Computed values

We ran r2SCAN meta-GGA on the (101) facet of tetragonal Nb-W-Mo compound Nb5WMo4 in #123 (9.4 Å film) and found that its surface energy per unit area is 3.2 J/m^2.
We ran r2SCAN+SOC on the (010) facet of monoclinic Nb-W-Mo compound NbW3Mo6 in #11 (8.9 Å film) (remark: doubtful: it includes the strain energy of another functional's geometry) and found that its surface energy per unit area is 3.1 J/m^2.